Calculations on O-site Cl in B-tantalum pentoxide (on the 4e site with 2 Ta neighbours at a mean 1.91 Å) with HSE06 (remark: the host's gap is unsure; this method missed its lab check) yield a transition level above valence band (+1/0) of 4.54 eV and a transition level below conduction band (+1/0) of 0.22 eV.
Calculations on Ge on Al's site next to interstitial H in alpha-Al2O3 (R-3c) (in its lowest form at each charge) with HSE06 (remark: not checked against measurements) yield a transition level above valence band (-1/-2) of 6.05 eV, a pressure coefficient of the transition level's height above the valence band (-1/-2) of 40 meV/GPa and a pressure coefficient of the transition level's depth below the conduction band (-1/-2) of 11 meV/GPa.
Calculations on Zr on Y's site in YAG (Y3Al5O12) (Ia-3d) (with the pure elements as reservoirs) with HSE06 (remark: a hybrid suits this metal reservoir poorly; not checked against measurements) yield a formation energy with Fermi level in mid gap of 0.41 eV, a most stable charge with Fermi level in mid gap of 1 e, a formation energy with Fermi level at valence band top (charge +1) of -2.74 eV, a formation energy with Fermi level at valence band top (charge 0) of 2.21 eV and a formation energy with Fermi level at valence band top (charge -1) of 8.45 eV.
Calculations on gaseous Rh(OAc) (name: (acetato)rhodium) with ωB97M-V//ωB97X-D3(BJ) yield a ground-state spin multiplicity of 3.
With transition-state theory on HSE06-D3(BJ)//r2SCAN+rVV10, we obtain for the reaction Cl* + H* → HCl(g) (recombinative desorption; both atoms leave one Ge atom) with both atoms from the first of two neighbouring top atoms that aren't dimerised (GeH-Cl and SnH-H) on otherwise hydrogen-terminated Ge(001) 2x1 surface (2.56 nm² cell) (remark: r2SCAN+rVV10 missed its lab check on barriers) a log10 of the rate constant of crossing the barrier in s⁻¹ (300 °C) of -3.2, a log10 of the rate constant of crossing the barrier in s⁻¹ (400 °C) of -0.7 and a log10 of the rate constant of crossing the barrier in s⁻¹ (500 °C) of 1.2.
With LAK on r2SCAN geometries, we obtain for a Ga atom (with a share of the trapped electrons; neighbours O at 1.81, 1.91 and 1.96 Å; nearest metal In at 2.60 Å; 1.54 Å from the defect) at an O vacancy (charge 0; the missing O was bonded to 1 In and 2 Ga; nearest metals Ga at 1.5 Å, In at 1.7 Å, Ga at 2.5 Å, Zn at 3.3 Å and In at 3.4 Å) in reduced-density amorphous InGaZnO4 (ρ = 5.53 g cm⁻³) (remark: such values missed their lab check; a learned potential made the glass) a quadrupole coupling C_Q of ⁷¹Ga of -26.3 MHz and a field-gradient asymmetry η of 0.46.
With one-shot HSE06 on r2SCAN+rVV10 orbitals and geometries, we obtain for a substrate-free HfO2 film 6 cation layers thick, cut parallel to the (100) plane of the monoclinic P21/c crystal (at +1.5% biaxial strain, bare) (remark: not checked against measurements; the k-mesh can miss a band edge) an electron affinity (from the bulk band edge, mean of both faces) of 3.01 eV.
Calculations on a 5-layer stack of BN in Ab Ba Cb Ba Ab stacking (sites lettered from the bottom, anions in capitals) with optB86b-vdW (remark: not checked against measurements) yield a lattice constant (fixed at the lone layer's) of 2.510 Å, an interlayer binding energy (per interface) of 25.44 meV/Å², an electrostatic potential step (vacuum above minus below) of 0.0 mV and an out-of-plane 2D polarization (positive upward) of 0.000 pC/m.
With r2SCAN + T-matrix and Boltzmann transport, we obtain for Te on As's site in zinc-blende GaAs (F-43m) (charge +1, no free-carrier scattering) (remark: this method missed its lab check on dopants that give free carriers; the defect's scattering is probably a little low) a lattice thermal conductivity at 300 K (1e17 defects/cm³) of 42.6 W/(m K), a lattice thermal conductivity at 300 K (1e18 defects/cm³) of 42.4 W/(m K), a lattice thermal conductivity at 300 K (1e19 defects/cm³) of 41.0 W/(m K), a lattice thermal conductivity at 300 K (1e20 defects/cm³) of 32.4 W/(m K) and a lattice thermal conductivity at 300 K (1e21 defects/cm³) of 16.0 W/(m K).
With r2SCAN-D4/SMD//B3LYP-D4 with no outer waters and a literature proton hydration energy, we obtain for the deprotonation of aqueous [Ga(C2H7NO)(H2O)4]³⁺ to give [Ga(C2H7NO)(OH)(H2O)3]²⁺ and H⁺ (ligand, in any protonation state: ethanolamine) (remark: the same calculation in ωB97M-V/SMD missed its lab check; the method's mean absolute error on like measurements is 4.0 log units) a pKa at 25 °C of -2.8.
With r2SCAN, we obtain for F on O's site next to N on O's site in Si2N2O (Cmc21) (charge 0, Cs symmetry, atom: the defect's N, with 2 Si as neighbours) an on-site force constant (stiffest axis, with all other atoms held) of 72.9 eV/Å², an on-site force constant (middle axis, with all other atoms held) of 11.3 eV/Å² and an on-site force constant (softest axis, with all other atoms held) of 4.81 eV/Å².
With harmonic transition-state theory on optB88-vdW//rev-vdW-DF2, we obtain for AlFI* → AlI* + F* on the Al-terminated Al3Ta(110) surface (remark: the same calculation in rev-vdW-DF2 missed its lab check on barriers; the surface itself rearranges) a log10 of the backward rate constant in s⁻¹ (300 °C, per site at unit coverages) of 12.0.
Calculations on gaseous BCl3(PMe3) (name: trichloro(trimethylphosphine)boron) with PBE0-D3(BJ)//ωB97X-D3(BJ) (remark: not checked against measurements; the ion is at best metastable; a dipole-bound anion wouldn't show in this basis) yield an adiabatic electron affinity (the anion is in loosely held pieces) of -0.55 eV.
Calculations on one Mo atom on free-standing monolayer h-BN with a four-atom hole (one B and its three neighbours) (where it lands, in a periodic sheet of 68 atoms) with r2SCAN+rVV10 yield a highest filled level relative to the vacuum (on the atom's side) of -4.15 eV and a lowest empty level relative to the vacuum (on the atom's side) of -2.68 eV.
Calculations on a 3-layer stack of InSe in AbbA BccB AbbA stacking (sites lettered from the bottom, anions in capitals) with r2SCAN+rVV10 (remark: not checked against measurements) yield an interlayer binding energy (per interface) of 14.86 meV/Å², an electrostatic potential step (vacuum above minus below) of 0.0 mV and an out-of-plane 2D polarization (positive upward) of 0.000 pC/m.
Calculations on an O atom (bonded to 3 In; 2.73 Å from the defect) at an O vacancy holding two H (charge +2; as one H on metal and a hydroxyl; the missing O was bonded to 3 In; nearest metals In at 1.8 Å, In at 2.2 Å, In at 2.3 Å, In at 3.7 Å and In at 3.7 Å) in amorphous In-Ga oxide (In:Ga = 3:1) with r2SCAN (remark: such values missed their lab check; a learned potential made the glass) yield a quadrupole coupling C_Q of ¹⁷O of 6.16 MHz and a field-gradient asymmetry η of 0.11.
With r2SCAN+rVV10//rev-vdW-DF2, we obtain for the reaction Rh(EtCp)(chd)* + O* → Rh(cyclo[C(CHCH3)CHCHCHCH])(chd)* + OH* on Rh(111) (chd: 1,3-cyclohexadiene) (remark: this method puts whole depositions too far uphill; the slab's lower magnetic state isn't used) a reaction energy (each species adsorbed separately) of -2.14 eV.
Calculations on a 2-atom Rh cluster on β-Si3N4(0001) with 6.0 Si-H and 6.0 NH per nm² (lowest form found, including any reaction with the surface) with HSE06+D3(BJ)//r2SCAN+rVV10 (remark: the same calculation in r2SCAN+rVV10 missed its lab check; it reacts with the surface, and a lower structure may well be missing) yield a binding energy per atom against isolated adatoms (positive if bound) of 0.48 eV and a binding energy per atom against free atoms (positive if bound) of 3.32 eV.
Calculations on the Σ67 (337)[1-10] symmetric tilt grain boundary in fluorite CoSi2 with r2SCAN (remark: a lower structure may exist; may depend on the cell's size) yield a shortest Co-Co distance of 2.45 Å, a shortest Co-Si distance of 2.18 Å and a shortest Si-Si distance of 2.25 Å.
With a collision-limit estimate on ωB97M-V//PBE0-D3(BJ), we obtain for the gas-phase reaction TiCp(NEt2)3 → TiCp(NEt2)2 + NEt2 (remark: not checked against measurements) a log10 of an upper bound on the high-pressure rate constant in s⁻¹ (200 °C) of -5.5, a log10 of an upper bound on the high-pressure rate constant in s⁻¹ (300 °C) of -0.8 and a log10 of an upper bound on the high-pressure rate constant in s⁻¹ (400 °C) of 2.4.
With r2SCAN+rVV10, we obtain for the reaction MoCl5 → MoCl4* + Cl* at a full inhibitor layer of hexanethiol (bound by HexSH → C6H13S* + ½ H2; 5.6 per nm²), less one molecule per cell, on TiN (100), bare (1.78 nm² cell) (remark: not checked against measurements; from a constrained structure, not a true saddle; the inhibitors move aside, over an unknown barrier; the top may be a constrained point on the way into the layer) a transition-state energy (relative to the separated reactants) of -0.93 eV and a shift of the transition-state energy by the inhibitor (inhibited less uninhibited surface, each at its best site) of 4.70 eV.
Calculations on gaseous Co(CO)(NO) (name: carbonyl(nitrosyl)cobalt) with ωB97M-V//ωB97X-D3(BJ) (remark: spin-contaminated) yield a change in the anion's energy on relaxing from the neutral's geometry of -0.54 eV.
Calculations on Ni-substituted m-phase ZrO2 (P21/c) with a Ni cation fraction of 6.25% and a compensating O-vacancy fraction of 3.12% (stress-free, one quasi-random Zr30Ni2O62 cell) with r2SCAN+rVV10 yield a mean static permittivity (at fixed strain) of 18.8, a lowest principal static permittivity (at fixed strain) of 15.8, a middle principal static permittivity (at fixed strain) of 19.8 and a highest principal static permittivity (at fixed strain) of 21.0.
Calculations on gaseous CaH2 with PBE0-D3(BJ) yield a Ca-H distance (centre to ligand) of 2.018 Å, an intrinsic atomic orbital charge on the central Ca of 1.49 e and a Bader charge on the central Ca of 1.53 e.